| Formula | Symmetry | System | Method | Remark | Result |
|---|---|---|---|---|---|
| H<sub>4</sub>MnO<sub>2</sub>Br<sub>2</sub> | C2/m | - | optB86b-vdW | not the ground state | maximum spin magnetic moment on a single atom 4.436 μ_B |
| dimolybdenum nitride (10-11) | R-3m | 7.4 Å film | PBEsol | - | density of states N(E) averaged over approximately E<sub>F</sub> ± 0.2 eV 0.661 states/eV per atom |
| MnGaGe | P4/nmm | (100) surface, 3.9 Å film | PBE | - | density of states N(E) averaged over approximately E<sub>F</sub> ± 0.2 eV 0.626 states/eV per atom; maximum spin magnetic moment on a single atom 3.063 μ_B |
| Cd<sub>2</sub>FeCoBr<sub>8</sub> | - | sheet | PBE | - | mean NN distance 2.655 angstrom; out-of-plane distance between the outermost atoms 3.125 angstrom; length of lattice vector a 7.748 angstrom; unit-cell parameter b 13.71 angstrom; avg. distance from Fe to its 6 NNs 2.639 angstrom; avg. distance from Co to its 6 NNs 2.635 angstrom |
| PaIr<sub>3</sub> | P4/mmm | Ru<sub>Ir</sub> (site 2 of 2), under +2.4% of biaxial strain in the (001) plane, 1 in 24 | r2SCAN | - | density of states N(E) averaged over approximately E<sub>F</sub> ± 0.4 eV 0.529 states/eV per atom |
| BiSb<sub>5</sub>Te<sub>9</sub> | Cm | sheet, 2 layers | PBE+D3(BJ) | - | electron band mass 0.09 mₑ |
| Pb<sub>5</sub>SSe<sub>2</sub>Te<sub>2</sub> | R3m | - | RPBE | - | electron band mass 0.14 mₑ |
| La<sub>2</sub>Rh<sub>2</sub>Cd (100) | P4/mbm | 11.4 Å film | PBEsol | - | mean NN distance 2.740 angstrom; separation of the film's two opposite outermost atomic planes 10.27 angstrom; shortest interatomic distance 2.676 angstrom |
| SnPtSe<sub>4</sub> | P-3m1 | Sn<sub>Se</sub><sup>×</sup> (next to 3 Sn), 24-atom cell, from the pure elements | PBE+D3(BJ) | doubtful: it relaxed to a cell whose proportions differ from the given one's by over 8% | formation energy 0.99 eV |
| tellurium(IV) oxide | - | (001) film, about 9 Å thick, with Si for the outermost Te | HSE06@PBE | - | computed band gap E<sub>g</sub> 4.93 eV |
| SiGe | R-3m | Ge<sub>Si</sub><sup>×</sup>, 52-atom cell | PBE | - | mean outward displacement of first-shell atoms from the defect site 0.045 angstrom; maximum change in position of a host atom 0.046 angstrom |
| Cs<sub>2</sub>SnBrCl<sub>5</sub> | I4mm | - | HSE06 | - | computed band gap E<sub>g</sub> 3.49 eV |